First-principles data

Task: estimate the PBE result for HfZr3O8 in I-42m (+1.6% biaxial strain in the (110) plane, other dimensions held).
Answer: mean NN distance 2.071 Å, smallest first-neighbour distance of hafnium 2.055 Å and longest Hf–X distance (X = first-shell neighbor) 2.067 Å